DFT results

PTeS$_{2}$ (P1) / GW (G0W0 from PBEsol) / computed smallest valence-to-conduction band gap at the same k-point: 1.760 eV
KHg$_{2}$InSe$_{4}$ (I222) / r2SCAN / minimum optical phonon frequency ω$_{min}$ at the Γ point (imaginary modes negative): 35.88 cm⁻¹ / ⟨ε$_{∞}$⟩: 5.796 / static refractive index n(0) averaged over directions: 2.408
HfIn$_{5}$ (Cmmm) / PBEsol / cell volume per atom: 23 Å³ per atom
GeSiC$_{2}$ (P-6m2), -1% uniaxial strain parallel to [11-20] / GFN1-xTB (tight binding) (remark: without LO-TO splitting) / maximum zone-center phonon frequency (no LO-TO splitting): 897 cm⁻¹
orthorhombic AgCNS (Pnnm) / PBEsol / minimum optical phonon frequency ω$_{min}$ at the Γ point (imaginary modes negative): 18.13 cm⁻¹ / ⟨ε$_{∞}$⟩: 4.105 / static refractive index n(0) averaged over directions: 2.026
MgIn2Te4 (P-42m) / PBEsol+D3(BJ) / CBM effective mass: 0.12 m_0
MgGd$_{3}$O (R-3m) / HISS / computed band gap: 0.0 eV
MnPtF$_{6}$ (R-3), +3% uniaxial deformation along [11-20], cell otherwise fixed / PBEsol / computed band gap: 0.7 eV
L10 VPt / PBEsol / compression modulus: 272 GPa
CdHg$_{3}$S$_{3}$Te (Pmn2$_{1}$) / PET-OMat-S (machine-learned potential) / compression modulus: 45 GPa
VTi$_{3}$C$_{4}$ (I4/mmm) / HSE06 / formation enthalpy: -0.9 eV atom⁻¹
GaBP$_{2}$ (P-4m2), -1% uniaxial strain parallel to [001] / LDA / computed smallest valence-to-conduction band gap at the same k-point: 0.641 eV
Cs$_{2}$Na$_{2}$Mg$_{4}$SbAs$_{3}$ (I4mm), -1.2% equibiaxial strain in (001) / WC / cell volume per atom: 30 Å³ per atom
La$_{4}$SnP (P4/mmm) / PET-MAD-S 1.6 (machine-learned potential) / compression modulus: 53 GPa
Mg2Hg4Se5S (Cm) / HSE06 / minimum optical phonon frequency ω$_{min}$ at the Γ point (imaginary modes negative): 26.52 cm⁻¹
HfZr$_{3}$Cl$_{8}$ (R3m) / rVV10 (remark: without LO-TO splitting) / maximum zone-center phonon frequency (no LO-TO splitting): 324 cm⁻¹